First-principles data

With r2SCAN+rVV10, we obtain for a KPrTe₂(101̄4)/InP(110) stack an ideal work of separation (W_sep) of 0.399 J m⁻², a minimum distance across the interface d_min of 2.52 Å and an interface dipole barrier of -0.768 eV. Calculations on a LaZn₅(101̄0)/monoclinic Al₂O₃(100) stack with r2SCAN+rVV10 (remark: this method failed a lab check: work of separation) yield an ideal work of separation (W_sep) of 0.821 J m⁻². With r2SCAN+rVV10, we obtain for a GaSb(110)/MgO(100) stack an ideal work of separation (W_sep) of 0.273 J m⁻², a minimum distance across the interface d_min of 3.26 Å and an interface dipole barrier of 0.104 eV. With r2SCAN+rVV10, we obtain for Pmc21 AlInN2(100) [wurtzite (11-20)] on Fm-3m RbF(100) an ideal work of separation (W_sep) of 1.08 J m⁻², a minimum distance across the interface d_min of 1.90 Å and an interface dipole barrier of 5.63 eV.